DFT results

LaTaN2O in P21/m, Ge substituting for N (4-fold site), 1 in 12 by TASK -> theoretical max. energy gap near E_F 1.120 eV, theoretical energy of the lowest unoccupied state relative to the highest occupied state 1.120 eV [expt.: undoped LaTaN2O (phase not stated): optical gap = 2.0 eV (powder, diffuse reflectance onset)]
trigonal Mg14AlSn in P312, point defect V_Mg (q = 0) (next to 2 Al and 10 Mg), 48-atom cell, from the pure elements by LAK (remark: doubtful: it includes the strain energy of another functional's geometry) -> formation enthalpy 0.81 eV
monoclinic Y2CrMoCSi2(010) surface in Cm, 9.3 Å film by GGA-PBEsol -> N(E) within ~0.2 eV of E_F 0.590 states/eV per atom
Mo4CoGaSe5S3 in Cm by GGA-PBEsol -> magnetization M 0.14 Bohr magnetons per atom